B2 MgTl (Pm-3m): calculated and measured properties

Formation energy. Calculations give -0.048 eV/atom with PET-MAD-S 1.6 (machine-learned potential), -0.038 eV/atom with DFT-PBE, -0.118 eV/atom with DFT (LDA), -0.086 eV/atom with DFT-PBEsol, -0.085 eV/atom with WC, -0.038 eV/atom with r²SCAN+rVV10, -0.086 eV/atom with PET-OMAD-S (machine-learned potential) and -0.033 eV/atom with DFT (r2SCAN). In the lab it is -12 kcal/mol, or -0.26 eV/atom (formation enthalpy, 298 K).

Superconducting temperature. Calculations give 1.7 K with isotropic Eliashberg theory in PBEsol and 1.7 K with anisotropic Eliashberg theory in PBEsol. Experiment gives 2.75 K and 2.7 K (half of normal resistance lost).

Lattice constant a. Calculations give 3.616 Å with DFT-PBEsol. Measurements give 3.635 Å (CsCl type (B2)).